Simulation summary

* Ta4C3P (P63/mmc), (10-11)-oriented surface: r2SCAN+rVV10 surface formation energy 2.7 J/m^2
* Cs2InAsTe (Ima2), (031)-oriented surface: r2SCAN+rVV10 surface formation energy 0.2 J/m^2
* Bi2O(SeO4)2 (P-1), (111) surface: r2SCAN surface formation energy 0.2 J/m^2
* LuIrSi3 (I4mm), (112)-oriented surface: r2SCAN surface formation energy 1.4 J/m^2